Computed values

According to r2SCAN+rVV10, Cd6SiTe8 (110) (#216) has an ionization potential of 5.21 eV.

At the the study of a defect in HSE06 (with r2SCAN+rVV10's lattice and size correction) level, the point defect Se_Hg in ordered Hg0.75Cd0.25Se (#31) shows a donor level below the CBM (HSE06) of 0.09 eV and a deepest defect transition level measured from the nearer of the VBM and CBM (HSE06) of 0.09 eV.

At the r2SCAN+rVV10 level, Mg3Se2S (Cc) shows an enthalpy of formation of -1.51 eV per atom.

According to GGA-PBEsol, TiScN2 (#166) has a B0 of 257 GPa.

At the HSEsol level, Zn16Cd15HgSe32 (#119) shows an average volume per atom of 25.0 Å3/atom.

At the r²SCAN level, beta-tantalum oxide nitride (11-1) (#14) shows an ionization potential of 6.54 eV.

At the r2SCAN+rVV10 level, Be4MgTe5 (#156) shows an average volume per atom of 24.4 Å3/atom.

At the r²SCAN level, Ba2O2F2 (#12) shows a rigidity modulus of 30 GPa and a Young's modulus E of 78 GPa.

At the r2SCANh level, La20Ag3AuS32 (I-4) shows an average volume per atom of 23.8 Å3/atom.

According to HSEsol, GaIn2Cu3Se6 (#5) has a magnetic moment per atom of 0.00 μ_B/atom.

According to r2SCAN+rVV10, CdLi2Sb (311) (#225) has an E_vac − EF of 3.60 eV.

Experimentally, Tl2Ge2Se5 (C2/c) has a density of 6 g/cm³ (Tl4Ge4S10 type, X-ray density, X-ray diffraction). At the r2SCAN+rVV10 level, Tl2Ge2Se5 (#15) shows a mass density of 6.06 g/cc, a signed distance to the hull of all other phases (positive above) of -15 meV per atom and a cohesive energy per atom of 3.33 eV per atom.